With WC, we obtain for Co1 Ni1 Pt2 [P2/m] ((001)-plane biaxial strain: +2.4%, cell clamped out of plane) a near-Fermi-level density of states (DOS, window half-width ≈ 0.2 eV) of 1.370 states/eV per atom, an avg. Fermi velocity vF of 2.743 10⁵ m/s, an electron spin polarization in an energy window around EF of -71.05 % and a max. atomic spin moment ms of 1.995 μ_B.

Calculations on Fe4 Ge1 Si3 Y2 [Amm2] (-2.4% (001) biaxial strain) with MS1 yield a near-Fermi-level density of states (DOS, window half-width ≈ 0.2 eV) of 0.967 states/eV per atom.

With HSE03, we obtain for Co1 Nb2 Ru3 [R-3m] a near-Fermi-level density of states (DOS, window half-width ≈ 0.2 eV) of 0.964 states/eV per atom.

With PBEsol, we obtain for BiIn [P4/mmm] a near-Fermi-level density of states (DOS, window half-width ≈ 0.2 eV) of 0.559 states/eV per atom and an avg. Fermi velocity vF of 9.590 10⁵ m/s.